We ran DFT-HSE06 on an O vacancy near the interface of SiO₂ on polar 4H-SiC surfaces (1.7 Å into the amorphous SiO2 from interface 2, the C face, (000-1), of 4H-SiC against SiO2, at a site bonded to 2 Si) (remark: one site in one model) and found that its net spin moment, q = 0 is 0.00 Bohr magnetons and its shortest distance between Si atoms on opposite sides of the vacancy, charge state 0 is 2.67 angstrom.

We ran DFT-HSE06 on H_i near the SiO₂/Si₀.₅Ge₀.₅(001) interface, Si₀.₅Ge₀.₅ strained to Si (5.6 Å into the amorphous SiO2 from interface 1, bonded to 1 O at charge +1, bonded to 1 Si at charge -1) (remark: one site in one model; its depth differs with its charge) and found that its net spin moment, q = -1 is 0.00 Bohr magnetons, its nearest-neighbor distance of the H atom, to Si, charge state -1 is 1.495 angstrom and its IAO charge of the H atom, charge state -1 is -0.24 e.

When fluorine atom replacing sulfur in a free-standing 1T-ZrS₂ monolayer is calculated with DFT-HSE06 (remark: a carrier spreads over the cell; such sites, shapes and spins missed their lab check), the total spin magnetisation (q = 0) is 1 Bohr magnetons, the minimum F–Zr distance for defect charge 0 is 2.32 angstrom and the Bader (QTAIM) charge of the F atom, q = 0 is -0.84 e.

When an N vacancy near the interface of Si₃N₄ on polar Al₀.₂₅Ga₀.₇₅N surfaces (1.4 Å into the amorphous Si3N4 from interface 2, the N face, (000-1), of Al0.25Ga0.75N against Si3N4, at a site bonded to 3 Si) is calculated with DFT-HSE06 (remark: one site in one model), the net spin moment, q = +1 is 0.00 Bohr magnetons and the shortest distance between Si atoms on opposite sides of the vacancy, charge state +1 is 2.38 angstrom.

We ran DFT-HSE06 on missing O atom with N added, near the boundary of amorphous Al₂O₃ on amorphous InGaZnO₄ (0.2 Å into the amorphous InGaZnO4 from interface 1) (remark: one site in one model) and found that its net spin moment, q = +4 is 1 Bohr magnetons, its nearest-neighbor distance of the N atom, to O, charge state +4 is 1.275 angstrom, its IAO charge of the N atom, charge state +4 is 0.13 e and its Hirshfeld spin population of the most spin-polarized atom, N, charge state +4 is 0.49 Bohr magnetons.

When an O vacancy near the interface of amorphous SiO2 on amorphous InGaZnO4 (model 2) (4.4 Å into the amorphous InGaZnO4 from interface 2, at a site bonded to 1 Ga + 1 In + 1 Zn) is calculated with DFT-HSE06 (remark: one site in one model), the net spin moment, q = 0 is 0.00 Bohr magnetons and the shortest Ga–Zn separation across the vacancy, charge state 0 is 3.17 angstrom.

We ran DFT-HSE06 on Na_In point defect in suspended monolayer InSe (remark: the same atoms are lower as another defect; such sites, shapes and spins missed their lab check) and found that its total spin magnetisation (q = -2) is 0.0 Bohr magnetons, its minimum Na–Se distance for defect charge -2 is 2.78 angstrom and its Bader (QTAIM) charge of the Na atom, q = -2 is 0.82 e.

When an O vacancy near the interface of amorphous HfO2 on amorphous InGa3Zn2O8 (1.4 Å into the amorphous InGa3Zn2O8 from interface 1, at a site bonded to 2 Ga + 1 Hf) is calculated with DFT-HSE06 (remark: one site in one model), the net spin moment, q = 0 is 0.00 Bohr magnetons and the shortest Ga–Hf separation across the vacancy, charge state 0 is 4.53 angstrom.